First-principles data

## Ag₂Ni₂TeO₆ (C2/m)
r²SCAN+U shifted to the HSE06 gap results
refractive index n for 589 nm light polarised nearly normal to the b–c plane: 2.15
principal index of refraction at λ = 589 nm with vibration direction 7° from c: 2.17
refractive index nb at 589 nm: 2.18

## Ca4Zn3FeSi8O24 (P1)
r²SCAN+U shifted to the HSE06 gap results
589 nm refractive index along an indicatrix axis inclined at 35° to a: 1.74
n(589 nm) at 47° from the b axis: 1.75
principal index of refraction at λ = 589 nm with vibration direction 47° from c: 1.77

## AgBeAsO4 (I-4)
r²SCAN shifted to the HSE06 gap results
ordinary refractive index at 589 nm: 1.79
refractive index for 589 nm light polarised parallel to the c-axis: 1.77

## C₁₄H₈S₂ (P2₁/c)
r²SCAN+rVV10 shifted to the HSE06 gap results
principal index of refraction at λ = 589 nm with vibration direction 7° from c: 1.75
refractive index nb at 589 nm: 2.12
refractive index n for 589 nm light polarised nearly normal to the b–c plane: 2.53

## Li₃NiFe₃O₈ (R3̄m)
r²SCAN+U shifted to the HSE06 gap results
ordinary refractive index at 589 nm: 2.47
refractive index for 589 nm light polarised parallel to the c-axis: 2.17

## SrAcVO₄ (I4mm)
r²SCAN+U shifted to the HSE06 gap results
ordinary refractive index at 589 nm: 2.12
refractive index for 589 nm light polarised parallel to the c-axis: 2.06

## CaSn₂Se₃ (P3̄m1)
r²SCAN+rVV10 shifted to the HSE06 gap results
ordinary refractive index at 589 nm: 4.82
refractive index for 589 nm light polarised parallel to the c-axis: 4.15

## VCl₃ (P1̄)
r²SCAN+U+rVV10 shifted to the HSE06 gap results
principal index of refraction at λ = 589 nm with vibration direction 48° from c: 1.90
n(589 nm) at 27° from the b axis: 2.09
principal index of refraction at λ = 589 nm with vibration direction 60° from c: 2.11

## Cs₂Pm₂HfTe₆ (C2/m)
r²SCAN+rVV10 shifted to the HSE06 gap results
refractive index at 589 nm normal to the ab plane: 2.71
na(589 nm): 3.47
refractive index nb at 589 nm: 3.57

## K2CaP2O6 (C2/m)
r²SCAN shifted to the HSE06 gap results
principal index of refraction at λ = 589 nm with vibration direction 13° from c: 1.65
refractive index nb at 589 nm: 1.65
589 nm refractive index along an indicatrix axis inclined at 20° to a: 1.66

## YAg2F6 (C2/m)
r²SCAN shifted to the HSE06 gap results
589 nm refractive index along an indicatrix axis inclined at 12° to a: 0.60
refractive index nb at 589 nm: 1.54
principal index of refraction at λ = 589 nm with vibration direction 23° from c: 1.72

## C₈H₂₀AgBiI₅N (P1̄)
r²SCAN shifted to the HSE06 gap + SOC results
n(589 nm) at 19° from the b axis: 2.25
principal index of refraction at λ = 589 nm with vibration direction 34° from c: 2.28
589 nm refractive index along an indicatrix axis inclined at 41° to a: 2.39

## C₁₅H₁₅N₃O₅Zn (P1̄)
r²SCAN+rVV10 shifted to the HSE06 gap results
589 nm refractive index along an indicatrix axis inclined at 31° to a: 1.58
n(589 nm) at 45° from the b axis: 1.85
principal index of refraction at λ = 589 nm with vibration direction 55° from c: 1.96

## BeFe₂PaO₆ (P1)
r²SCAN+U shifted to the HSE06 gap results
589 nm refractive index along an indicatrix axis inclined at 30° to a: 2.23
principal index of refraction at λ = 589 nm with vibration direction 54° from c: 2.38
n(589 nm) at 29° from the b axis: 2.66

## Rb₂TcOCl₅ (I4mm)
r²SCAN+rVV10 shifted to the HSE06 gap results
ordinary refractive index at 589 nm: 1.90
refractive index for 589 nm light polarised parallel to the c-axis: 2.00

## K₂SrCd₂Se₄ (C2/m)
r²SCAN+rVV10 shifted to the HSE06 gap results
refractive index nb at 589 nm: 2.38
refractive index n for 589 nm light polarised nearly normal to the b–c plane: 2.39
principal index of refraction at λ = 589 nm with vibration direction 9° from c: 2.41